First-principles data

* ordered CoIn0.2Al0.8(110) surface (P4/mmm), 6.0 Å film: r2SCAN density of states within about 0.2 eV of the Fermi energy 0.820 states/eV per atom